According to HSE06 hybrid DFT, C7H6ClN5 (space group P21/c) has a theoretical band gap E_g of 4.69 eV.

According to r2SCAN meta-GGA, Fe5Pt3 (space group C2/m) has a theoretical band gap E_g of 0.00 eV.